Compound & Method & Height of Si above the clean surface's top atoms [Å] & Displacement of Si from the lattice site [Å] & Distance from Si to the nearest Ru [Å] & Bader charge of Si [e] & Largest displacement of a host atom [Å] \\
\hline
single silicon atom substituted into the ruthenium lattice 0.3 Å beneath the (10-11) face & rev-vdW-DF2 & -0.32 & 0.02 & 2.59 & 0.26 & 0.07 \\